According to r2SCAN meta-GGA, the orthorhombic Fe2 Mn1 Ni3(110) surface [Amm2, No. 38] (film 4.9 angstroms in thickness) has an E_vac − E_F of 4.16 eV.

According to vdW-DF2, a Ga_Sn center in trigonal S3 Se1 Sn1 Ta1 [P3m1, No. 156] (substitution level 1/4) has a DOS near E_F (about ±0.4 eV) of 0.515 states/eV per atom.